First-principles data

Compound & Space group & Method & Result \\
\hline
Na$_{2}$Fe(SO$_{4}$)F$_{3}$ & P2$_{1}$/m & r2SCAN+U & mean Na on-site force constant 45 N/m; mean Fe on-site force constant 329 N/m; mean S on-site force constant 1225 N/m; mean O on-site force constant 361 N/m; mean F on-site force constant 119 N/m \\
SrGeOS$_{2}$ & P2$_{1}$2$_{1}$2$_{1}$ & r²SCAN & frequency of the strongest Raman-active phonon 429 1/cm; percentage contribution of the strongest mode to the total integrated Raman intensity 29; scattering efficiency of the strongest Raman line 390 ×10⁻⁹ per cm per sr; total Raman efficiency S$_{tot}$ 1300 ×10⁻⁹ per cm per sr; average electronic dielectric constant 3.92 \\